AuCuNbTi [P4mm]; r²SCAN; Ti 3d contribution to N(E_F) in states per eV per Ti atom 0.68; Nb 4d contribution to N(E_F) in states per eV per Nb atom 1.14; Cu 3d contribution to N(E_F) in states per eV per Cu atom 0.12; Au 5d contribution to N(E_F) in states per eV per Au atom 0.052
CsO₆SbW [Ima2]; r²SCAN; incompressibility 121 GPa
NaIn2NpCl6 [C2/m]; r²SCAN+rVV10; CBM effective mass 1.80 m_e
Ti3IrS8 [R-3m]; r²SCAN+rVV10; mean Ti Bader volume 8.6 Å^3; mean Ir Bader volume 15.2 Å^3; mean S Bader volume 23.9 Å^3